formula & space group & system & method & remark & result \\
\hline
wurtzite Al$_{0.67}$Sc$_{0.33}$N co-doped with Si on 4.17% of cation sites and C on 4.17% of anion sites & - & zero stress, one Al$_{30}$Sc$_{16}$Si$_{2}$C$_{2}$N$_{46}$ special quasirandom structure (SQS), single-domain & DFT-HSE06 & not checked against measurements & elastic tensor component C$_{11}$ 317 GPa; elastic tensor component C$_{12}$ 152 GPa; elastic tensor component C$_{13}$ 131 GPa; elastic tensor component C$_{33}$ 218 GPa; elastic tensor component C$_{44}$ 107 GPa \\
TiSi & Pnma & B migration by the interstitial mechanism, in the fastest direction, along [010], under 1 bar each of B2H6 and H2, as if the solution stayed dilute and no compound formed & RPBE + harmonic transition-state theory on rescaled r²SCAN geometries and vibrations & not checked against measurements; beyond the dilute limit, so only a formal value & base-10 logarithm of the permeability in atoms per meter per second at 800 °C 13.4 \\
InGaZnO$_{4}$ quenched into the amorphous state at 3 K ps⁻¹ & - & O atom (bonded to 3 In and 1 Zn; 2.67 Å from the defect) at interstitial H (charge -1; as H on metal; nearest metals In at 1.8 Å, Zn at 1.9 Å, Zn at 2.1 Å, Zn at 2.3 Å and In at 3.2 Å) & DFT-r2SCAN & such values missed their lab check; a learned potential made the glass; usually not the lowest form at this charge; includes a lasting rearrangement of the glass & ¹⁷O quadrupolar coupling constant C_Q 2.11 MHz; η (EFG) 0.62 \\
4H-SiC & P63mc & Al on Si's site next to a vacancy of C, 4H polytype, charge -2, spin 1/2, on the hexagonal site of Si and the quasi-cubic site of C, about Cs symmetry, nucleus: Si with 3 C at 1.90 to 1.94 Å, with the most spin, mean of 2 alike & r²SCAN on HSE06 geometries & - & Voronoi spin population of the atom 0.246 electrons \\
a-In–Ga–Zn–O with cation ratio In:Ga:Zn = 5:1:6 & - & O atom (bonded to 2 In and 2 Zn; to 1 In and 2 Zn without the defect; 2.82 Å from the defect) at interstitial H (charge -1; as a hydroxyl; nearest metals In at 2.5 Å, In at 2.6 Å, Zn at 2.6 Å, Zn at 2.7 Å and In at 2.9 Å) & DFT-r2SCAN & not checked against measurements; a learned potential made the glass; it may ionize in a larger cell; metals trap two of the electrons, and in HSE06 such forms are almost never as stable as charge +1; includes a lasting rearrangement of the glass; without the cell's charged background, about 0.2 eV higher per unit of positive charge; with the core hole its sign may differ & O 1s XPS binding energy shift (initial-state approximation) referenced to the mean of all O sites in the defect-free film -0.05 eV; O 1s binding energy shift in the initial-state approximation, relative to the same atom without the defect 0.13 eV \\
single gas-phase pair of neutral Ga and Sn atoms & - & lowest electronic state found, head-on collision, vs. center-of-mass energy & scalar-relativistic r²SCAN & not checked against measurements & minimum internuclear distance at a collision energy of 1 eV 1.955 angstrom; minimum internuclear distance at a collision energy of 3 eV 1.831 angstrom; minimum internuclear distance at a collision energy of 10 eV 1.619 angstrom; minimum internuclear distance at a collision energy of 30 eV 1.380 angstrom; minimum internuclear distance at a collision energy of 100 eV 1.114 angstrom; minimum internuclear distance at a collision energy of 300 eV 0.885 angstrom \\
amorphous In-Ga-Zn oxide (In:Ga:Zn = 5:1:3) & - & O atom (bonded to 2 In and 2 Zn; 3.62 Å from the defect) at interstitial H (charge +1; as a hydroxyl; nearest metals Zn at 2.3 Å, In at 2.6 Å, In at 2.7 Å, In at 2.8 Å and In at 2.9 Å) & LAK on r²SCAN geometries & such values missed their lab check; a learned potential made the glass & ¹⁷O quadrupolar coupling constant C_Q 2.03 MHz \\
copper replacing aluminum at a Σ9 (221)/[1$\bar{1}$0] symmetrical tilt grain boundary in RuAl with the CsCl structure & - & 1.25 solute atoms/nm² & DFT-r2SCAN & not checked against measurements & E$_{seg}$ at the most stable site vs. the same site type in bulk RuAl (negative if bound) -0.37 eV \\
gaseous Mo(PF3)5⁻ & - & doublet, anion of: pentakis(trifluorophosphine)molybdenum & ωB97X-D3(BJ) & - & ZPE 1.442 eV \\
calcium-doped tetragonal HfO$_{2}$ (space group P42/nmc) with Ca on 3.12% of its cation sites and compensating vacancies on 1.56% of its O sites & - & +1% biaxial strain relative to the polar phase's (111) plane, lowest-energy orientation for this phase, one Hf$_{31}$CaO$_{63}$ SQS cell & DFT-PBEsol & not checked against measurements; the tetragonal cell is distorted, and is tetragonal only on average & computed band gap E$_{g}$ (counting any defect levels) 4.30 eV \\
α-cristobalite SiO$_{2}$(101) surface with 4.9 single silanol groups per nm² & - & C atom (in C12H15HfS; bonded to H, 2 C and Hf; one of 8 alike) of the adsorbed product of the step O-Hf(MeCp)2(OMe)* + H2S → O-Hf(MeCp)2(SH)* + MeOH (earlier: Hf(MeCp)2Me(OMe) binds at O-H and loses Me as CH4), surface coverage 0.61 nm⁻² & r²SCAN ΔSCF on r²SCAN+rVV10 geometries & not checked against measurements; the product may have lower forms & core-level C 1s binding-energy shift (relative to C bonded to H, 2 C and Hf in gaseous Hf(MeCp)2Me(OMe), 1.42, 1.42 and 2.50 Å from its heavy neighbours) 0.44 eV; initial-state part of the C 1s shift (relative to C bonded to H, 2 C and Hf in gaseous Hf(MeCp)2Me(OMe), 1.42, 1.42 and 2.50 Å from its heavy neighbours) 1.01 eV; final-state (screening) part of the C 1s shift (relative to C bonded to H, 2 C and Hf in gaseous Hf(MeCp)2Me(OMe), 1.42, 1.42 and 2.50 Å from its heavy neighbours) -0.57 eV \\
D0a TiCu$_{3}$ & - & r²SCAN geometry, a < c < b setting & DFT-r2SCAN & - & ⟨v$_{F}$⟩ 3.46 ×10⁵ m/s \\
gas-phase reaction cyclo[C(CH3)CH2CH2CH2CH2CH] → cyclo[C(CH3)CCHCH2CH2CH2] + H2 & - & - & ωB97M(2)//PBE0-D3(BJ) & not checked against measurements & reaction enthalpy Δ$_{r}$H at T = 298 K 297.7 kJ/mol \\
a-HfO$_{2}$ with a surface OH coverage of 6.7 per nm² & - & reaction O-H* + MoCl5 → O-MoCl4* + HCl at a full inhibitor layer of butylphosphonic acid (bound by BuPO3H2 + OH* → PC4H10O3* + H2O; 3.3 per nm²), 1.19 nm² slab cell, gas phase at 10 Pa & transition-state theory on HSE06-D3(BJ)//r²SCAN+rVV10 & not checked against measurements; a higher saddle may lie on the way; an unconfirmed saddle; one patch of a glass that a learned potential made; the separated products may be too high; with estimated vibrations & log10(r$_{net}$ / s⁻¹) per site at 250 °C, competing reactions neglected -1.0; log10(r$_{net}$ / s⁻¹) per site at 400 °C, competing reactions neglected -1.0; log10(r$_{net}$ / s⁻¹) per site at 550 °C, competing reactions neglected -1.0 \\
Ru adatom on free-standing monolayer h-BN & - & - & rev-vdW-DF2 & not checked against measurements & binding energy of the free neutral atom to the sheet (positive if bound) 1.19 eV \\
single gas-phase pair of neutral Co and Y atoms & - & lowest-energy state found, with respect to the isolated atoms & scalar-relativistic PBE0 & not checked against measurements & E$_{int}$ at R = 0.6 Å 949.7 eV; E$_{int}$ at R = 0.7 Å 530.6 eV; E$_{int}$ at R = 0.8 Å 292.9 eV; E$_{int}$ at R = 0.9 Å 167.0 eV; E$_{int}$ at R = 1 Å 97.62 eV; E$_{int}$ at R = 1.1 Å 57.47 eV \\
barium-doped tetragonal ZrO$_{2}$ (space group P42/nmc) with Ba on 3.12% of its cation sites and compensating vacancies on 1.56% of its O sites & - & -2% biaxial strain relative to the polar phase's (111) plane, lowest-energy orientation for this phase, one Zr$_{31}$BaO$_{63}$ SQS cell & HSE06 on r²SCAN+rVV10 geometries & not checked against measurements; the tetragonal cell is distorted, and is tetragonal only on average & computed band gap E$_{g}$ (counting any defect levels) 5.57 eV \\
β-Si3N4(0001) with 6.0 NH2 and 6.0 NH per nm² & - & band of the antisymmetric N-H stretch of weakly hydrogen-bonded NH2 bonded to Si (9 modes per cell), 1.5 nm² cell & rev-vdW-DF2 & - & avg. bond length (stretching bonds) 1.021 angstrom \\
180° ferroelectric domain wall parallel to (010) in the polar orthorhombic (Pca2_1) phase of ZrO$_{2}$ & - & with the tetragonal pattern reversed and the polar layers shifted by half a cell, strained across the polar axis by 0% along a and -3% along b & LDA on r²SCAN+rVV10 geometries & not checked against measurements & domain wall energy 189.8 mJ/m²; areal energy barrier for the whole domain wall to move by one step, oxygen not leaving its cation tetrahedron 472.4 mJ/m² \\
the gas-phase dissociative ionization e⁻ + TiMe → Ti⁺ + CH3 + 2 e⁻ & - & - & B2GP-PLYP-D3(BJ)//ωB97X-D3(BJ) & not checked against measurements & thermodynamic threshold (T = 0 K) 8.81 eV \\
a-Al$_{2}$O$_{3}$ with a surface OH coverage of 7.2 per nm² & - & reaction MoCl5 → MoCl5* (between the inhibitors) at a full inhibitor layer of bis(dimethylamino)dimethylsilane (bound by SiMe2(NMe2)2 + H* → SiC4H12N* + C2H7N; 1.8 per nm²), 1.11 nm² slab cell, gas phase at 10 Pa & transition-state theory on r²SCAN+rVV10 & not checked against measurements; from a constrained structure, not a true saddle; one patch of a glass that a learned potential made; the product can fall back, so it assumes a further step that takes 1 s; the slab has a lower form; the top may be a constrained point on the way into the layer; with estimated vibrations & log10(r$_{net}$ / s⁻¹) per site at 250 °C, competing reactions neglected 2.1; log10(r$_{net}$ / s⁻¹) per site at 400 °C, competing reactions neglected -1.8; log10(r$_{net}$ / s⁻¹) per site at 550 °C, competing reactions neglected -4.3 \\
gas-phase dissociative electron attachment e⁻ + MeCH=NH → CH3CNH + H⁻ & - & parent molecule: ethanimine & CCSD(T)//ωB97X-D3(BJ) & not checked against measurements & thermodynamic threshold (T = 0 K) 3.34 eV \\
orthorhombic TiNiSi & Pnma & DFT-r2SCAN optimised structure, b$_{0}$ < a$_{0}$ < c$_{0}$ & HSE06 + Boltzmann transport with a constant mean free path & the same calculation in r2SCAN missed its lab check & normal Hall coefficient at 295 K (low field along a, negative for n-type conduction) -172 ×10⁻¹⁰ m³/C; ordinary Hall effect (OHE) coefficient in a weak b-axis magnetic field at 295 K (negative for electrons) 69.9 ×10⁻¹⁰ m³/C; ordinary part of the weak-field Hall coefficient at 295 K for H//c (R$_{H}$ < 0 if electron-like) 55.4 ×10⁻¹⁰ m³/C; direction-averaged ordinary low-field Hall coefficient R$_{H}$ at 295 K (negative for electrons) -15.5 ×10⁻¹⁰ m³/C \\
amorphous In-Ga-Zn oxide (In:Ga:Zn = 1:2:1) & - & Ga atom (bonded to 4 O at 1.81 to 1.89 Å), defect-free, quenched sample 1 & HSE06 on r²SCAN geometries & such values missed their lab check; a learned potential made the glass & C_Q(⁷¹Ga) 22.7 MHz \\
a-In–Ga–Zn–O with cation ratio In:Ga:Zn = 3:2:1 & - & H atom (neighbours Zn at 1.77 Å (which has 5 O), In at 2.19 Å (4 O); nearest O at 2.54 and 2.70 Å) at an O vacancy holding one H (charge 0; as H on metal; the missing O was bonded to 1 In, 2 Ga and 1 Zn; nearest metals In at 1.8 Å, Ga at 2.0 Å, Zn at 2.2 Å, Ga at 2.5 Å and Ga at 3.5 Å) & DFT-r2SCAN & not checked against measurements; a learned potential made the glass; it may ionize in a larger cell; this form is never the stable one in HSE06 & A$_{iso}$(¹H) 302 MHz; ¹H hyperfine coupling tensor principal component (smallest in magnitude) 298 MHz; ¹H hyperfine coupling tensor principal component (intermediate in magnitude) 299 MHz; largest-magnitude principal value of the ¹H hyperfine tensor 310 MHz \\
clean Mo(110) & - & Cl atom (bonded to Si, and to Mo of the surface; one of 4 alike) of intact adsorbed Si2Cl6, surface coverage 0.89 nm⁻² & PBEsol ΔSCF on r²SCAN+rVV10 geometries & not checked against measurements; at best metastable, as a reacted form is lower & Cl 2p3/2 BE shift (after adding the work function of the surface without adsorbates, reference: Cl attached to Si in Si$_{2}$Cl$_{6}$ vapor) -1.23 eV \\
WBr₂(ads) on Si-terminated WSi₂(112), tetragonal phase & - & - & rev-vdW-DF2 & - & net charge of the adsorbed species by Bader analysis -0.53 e; work function change upon adsorption at one adsorbate per 1.24 nm² 0.39 eV; highest adsorbate normal-mode frequency (harmonic approximation) 230 1/cm \\
decomposition of adsorbed MoO(H$_{2}$O)(NH) to adsorbed MoO(NH) and H$_{2}$O over the Mo/N-terminated (001) surface of β-Mo$_{2}$N & - & - & r²SCAN+rVV10//rev-vdW-DF2 & the same calculation in rev-vdW-DF2 missed its lab check & E$_{a}$ from the adsorbed reactant 0.73 eV \\
single Ni atom on free-standing graphene with a C monovacancy whose 3 edge atoms are substituted by N & - & - & RPBE on r²SCAN+rVV10 geometries & not checked against measurements; leaving the opening costs more & penetration barrier through the sheet from the landing site 1.19 eV \\
IrO(MeCp) adsorbed on Ir(111) & - & - & rev-vdW-DF2 & - & shortest bond between an Ir atom of the adsorbate and an Ir atom of the surface 2.47 angstrom; shortest adsorbate-to-substrate C–Ir bond distance 2.13 angstrom; longest C-C bond length in the adsorbate 1.52 angstrom; r(Ir–C) within the adsorbate 2.08 angstrom; r(Ir–O) within the adsorbate 1.73 angstrom \\
hexagonal indium(III) nitride & - & C$_{N}$ center, using elemental reference phases for the atomic chemical potentials & rev-vdW-DF2 with HSE06 band edges & an unsure finite-size correction; not checked against measurements & defect formation energy with E$_{F}$ halfway between the VBM and CBM 3.28 eV; energetically most favorable charge state, Fermi level halfway between VBM and CBM 0.00 e \\
SnO$_{2}$ (tetragonal, P42/mnm) with 4.17% As occupancy of the Sn site (1.1×10²¹ cm⁻³) & - & periodic neutral impurities, r2SCAN lattice of the undoped host, spin-orbit coupling neglected & TASK on r²SCAN geometries & not checked against measurements & free-electron count per dopant 1 \\